Li2TeIBr5 (Cm)
functional: MS0
calculated electronic band gap: 2.33 eV